BaCa2PAs in P4mm, No. 99 by GGA-PBEsol -> lowest optical phonon at the zone centre (negative if imaginary) 36.12 cm⁻¹, mean electronic relative permittivity 6.602, long-wavelength refractive index (mean over directions) 2.570
RhPtAl2 in Cmmm, on the lattice of RhNiAl2 by HSE03 (remark: doubtful: it relaxed to a cell whose proportions differ from the given one's by over 8%) -> lowest optical phonon at the zone centre (negative if imaginary) 86.75 cm⁻¹
BAlPSb in R3m by PET-MAD-S 1.6 (machine-learned potential) -> lowest optical phonon at the zone centre (negative if imaginary) 99.89 cm⁻¹, mean lattice thermal conductivity at 300 K 80.11 W/(m K), lattice thermal conductivity across the c axis at 300 K 90.15 W/(m K), lattice thermal conductivity along the c axis at 300 K 60.01 W/(m K), mean lattice thermal conductivity at 300 K with a single isotope of each element 83.22 W/(m K)
CaRu2P2 in I4/mmm, No. 139 by r²SCAN -> lowest optical phonon at the zone centre (negative if imaginary) 159.7 cm⁻¹
CuAg2Al in I4/mmm, on the lattice of CuAg2In by HSE -> lowest optical phonon at the zone centre (negative if imaginary) 46.38 cm⁻¹
Ba2CdWO6 in I4/m, No. 87, at 6 GPa by GGA-PBEsol -> lowest optical phonon at the zone centre (negative if imaginary) 58.80 cm⁻¹
HfGeSe4 in I4_1/a, No. 88 by SevenNet-l3i5 (machine-learned potential) -> lowest optical phonon at the zone centre (negative if imaginary) 41.25 cm⁻¹
Al2CO in R-3m, No. 166, +3% biaxial strain in the (11-20) plane, other dimensions held by MACE-MPA-0 (machine-learned potential) -> lowest optical phonon at the zone centre (negative if imaginary) 99.10 cm⁻¹
Cs6OPo2 in P-3m1 by r²SCAN+D3(BJ) -> lowest optical phonon at the zone centre (negative if imaginary) 26.61 cm⁻¹, mean electronic relative permittivity 4.352, long-wavelength refractive index (mean over directions) 2.086
TiAgCu4 in F-43m, No. 216, +3% shear strain between [001] and [110] by PET-OMat-S (machine-learned potential) -> lowest optical phonon at the zone centre (negative if imaginary) 85.75 cm⁻¹
PtSbSe in Pmn2_1, No. 31 by GGA-PBEsol -> lowest optical phonon at the zone centre (negative if imaginary) 66.62 cm⁻¹, electron-phonon coupling constant λ 0.510, electrons' mean free path at 300 K 5.654 nm
Ag2PbSnS2Se2 in C2, No. 5 by r²SCAN -> lowest optical phonon at the zone centre (negative if imaginary) 32.77 cm⁻¹